Within r²SCAN, a lead atom occupying an aluminum lattice site (PbAl) (site 1 of 2) in Al2 As8 Ga5 In1 in No. 160 (substituted fraction x = 1/6) is found to have an a of 4.075 angstrom, a c-axis length of 79.87 angstrom, a ⟨d⟩ from the doped site to its 4 NNs of 2.756 angstrom and a per-atom volume change ΔV/V$_0$ of 1.943 %.